DFT results

Formula & Symmetry & Case & Theory & Remark & Equilibrium activation energy for diffusion by the Ti vacancy mechanism, relative to its most stable site (Ti-rich limit) [eV] & B-rich equilibrium activation enthalpy of diffusion via V_Ti, with its most stable site as the zero of energy [eV] \\
\hline
TiB2 & P6/mmm & dissolved Ta, rich limits set by the pure elements or spontaneous vacancies, ignoring other compounds & RPBE on r2SCAN geometries & the same calculation in r2SCAN missed its lab check; may not be converged with the cell's size; this route is in doubt & 11.99 & 8.88 \\